Simulation summary

1. bare Co(0001), surface Co atom (bonded to 9 Co, and to O and Mo of the adsorbate; 0.1 Å below the adsorbate-free surface's top heavy atom) beside the adsorbed product of the step MoO2Cl* → MoO2* + Cl* (earlier: MoO2Cl2 dissociates at its bond to Cl), coverage 1.19 per nm²: PBEsol ΔSCF on r2SCAN+rVV10 geometries (remark: its lab check passed, but had no case like this; its calibration, in a metal, may not carry over; the product may have lower forms; about the mean of a spin-split line) BE(Co 2p3/2) relative to the Fermi edge with single-line experimental calibration 778.26 eV